Simulation summary

Crystal	Space group	Case	Theory	Remark	Result
decomposition of surface-bound (CH$_3$)$_3$CNH$_2$ to surface-bound (CH$_3$)$_3$CNH and H on Mo(110) with 10.7 coadsorbed CO per nm²	-	1.12 nm² surface supercell	optB88-vdW//rev-vdW-DF2	the same calculation in rev-vdW-DF2 missed its lab check on clean surfaces' barriers	E$_{TS}$ − E$_{IS}$, with the adsorbed reactant as initial state 1.53 eV; transition-state energy relative to the gas-phase reactant 1.02 eV
ZrHfO$_4$	Pc	($\mathrm{Ti_{Hf}}$ + $\mathrm{Al_{Hf}}$) complex, polar orthorhombic phase, Hf and Zr in alternate (001) planes, charge -2, spin 1/2, about C1 symmetry, nucleus: Hf with 7 O at 2.01 to 2.32 Å, 3.77 Å from the atom with the most spin	DD-PBE0 on HSE06 geometries	-	N↑ − N↓ in the atom's Voronoi cell 0.002 electrons
reaction Rh(EtCp)(cod)* + O* → Rh(cyclo[C(CHCH3)CHCHCHCH])(cod)* + OH* on Rh(211)	-	cod: 1,5-cyclooctadiene	RPBE//rev-vdW-DF2	an adsorbate's ring lies on the surface, and has nearly left its metal; the barrier may be far too high, as the path may not begin at the reactant's lowest pose	ΔE‡ from the separately adsorbed reactants 1.80 eV
pristine AlN(10$\bar{1}$0)	-	C atom (in C4H10AlO; bonded to H, O and 2 C) of reacted AlMe2(OiPr) (split into C4H10AlO (on Al and N) and CH3 (on Al)), adsorbed at an areal density of 0.59/nm²	PBEsol ΔSCF on r2SCAN+rVV10 geometries	its lab check passed, but had no case like this; other products may be lower	E$_B$(C 1s) (adsorbate-free surface E$_{vac}$ = 0, calibrated to one experimental line) 291.69 eV
rhombohedral AlLaO$_3$	-	$\mathrm{B_{O}}$	DFT (r2SCAN)	-	nearest-neighbour B–Al distance, charge state -1 2.03 angstrom; magnitude of the B displacement from its lattice site for defect charge -1 0.04 angstrom; nearest-neighbour B–Al distance, charge state -2 2.01 angstrom; magnitude of the B displacement from its lattice site for defect charge -2 0.06 angstrom; nearest-neighbour B–Al distance, charge state -3 1.99 angstrom; magnitude of the B displacement from its lattice site for defect charge -3 0.01 angstrom
cubic AlIr	Pm$\bar{3}$m	$\mathrm{Ar_{i}}$, at 1 bar Ar, assuming no compound formation	RPBE on rescaled r2SCAN geometries	not checked against measurements; the real crystal is probably full of vacancies, unlike this ideal one; the small cell strains the interstitial, raising its energy	log10 of the argon solubility (atoms per host atom) at 100 °C -200.2; log10 of the argon solubility (atoms per host atom) at 400 °C -113.9; log10 of the argon solubility (atoms per host atom) at 800 °C -73.8
interstitial H near the interface of amorphous Al2O3 on ZnO(11-20)	-	distance 2.3 Å into ZnO from interface 1, bonding: 1 O at q = +1, 2 Zn at q = -1	TASK	one site in one model; a metastable level in HSE06; the same calculation in HSE06 missed its lab check	trap energy E$_T$ − E$_V$ for the 0/-1 transition, with respect to the ZnO valence band 0.54 eV
m-HfO$_2$	-	($\mathrm{Cu_{i}}$ + $\mathrm{La_{Hf}}$) complex, charge -1, spin 1/2, about C1 symmetry, nucleus: Hf with 7 O at 2.03 to 2.29 Å, 4.31 Å from the atom with the most spin	hybrid DFT (HSE06)	this charge is never the stable one	N↑ − N↓ in the atom's Voronoi cell 0.019 electrons; s contribution to the site's PAW-sphere spin magnetisation 0.001 electrons; p-projected spin magnetization within the atom's PAW sphere 0.001 electrons; d-orbital spin population in the atom's PAW sphere 0.018 electrons
wurtzite GaN	-	($\mathrm{Fe_{Ga}}$ + $\mathrm{Ca_{Ga}}$) complex, charge +1, spin 5/2, about Cs symmetry, nucleus: Ga with 4 N at 1.91 to 1.96 Å, 3.23 Å from the atom with the most spin, mean of 2 alike	hybrid DFT (HSE06)	the ground state is unsure; the isotropic part lacks core polarization	isotropic hf interaction constant a of ⁶⁹Ga 13.1 MHz; anisotropic part (A∥ − a$_{iso}$)/2 of the ⁶⁹Ga hyperfine interaction 1.70 MHz
Hf-N bond-breaking reaction in wet etching of an oxidized hafnium nitride surface (modeled as the cluster HfF$_3$-NHHf(OH)$_3$) by aqueous HF$_2$⁻	-	microsolvated by 3 extra waters, 1 mol/L etchant, metal binds the entering ligand first	PBE0-D3(BJ)/SMD//B3LYP-D4	this method missed its lab check; the metal has fewer neighbors than in many solids, so may react far more easily than its film; the metal may hold too few waters; ωB97M-V's barriers on metals are below measured ones; forms with a further bridge, which can be much lower, were left out	Gibbs free energy barrier at 25 °C (largest rise from the reactants or any preceding minimum) 71.0 kJ/mol; log10 of the reaction rate per bond in 1/s from the Eyring equation at 25 °C with 1 M etchant 0.3
3C-GaP	-	($\mathrm{Te_{P}}$ + $\mathrm{O_{P}}$) complex, charge +1, spin 1/2, about C1 symmetry, nucleus: P with 4 Ga at 2.34 to 2.36 Å, 2.36 Å from the atom with the most spin	hybrid DFT (HSE06)	this charge is never the stable one	N↑ − N↓ in the atom's Voronoi cell 0.052 electrons; s contribution to the site's PAW-sphere spin magnetisation 0.004 electrons; p-projected spin magnetization within the atom's PAW sphere 0.018 electrons; d-orbital spin population in the atom's PAW sphere 0.004 electrons
monoclinic ZrO$_2$	P2$_1$/c	$\mathrm{Ba_{Zr}}$, total spin moment of 1 μB in the -1 charge state and 0 μB in the -2 charge state	DFT (r2SCAN)	one charge is never the lowest (negative U); the host also self-traps holes; such energies were too low in their lab check	vertical photoionization energy for hole emission from charge state -1 2.22 eV